{"formula": "α-cristobalite SiO2(101) with 4.9 single silanols per nm²", "case": "band of the skeletal bend at C bonded to O and Ru (mixed with the skeletal bend at Ru bonded to seven C and O; the 3rd highest in wavenumber of 3 such; one mode per cell) at the reacting site after the step O-H* + RuCpEt(CO)2 → O-Ru(C5H5)(CO)2* + C2H6, 1.6 nm² cell", "xc": "r²SCAN+rVV10", "remark": "not checked against measurements; the product may have lower forms", "IR intensity per cell with the field normal to the surface [km/mol]": 7.7}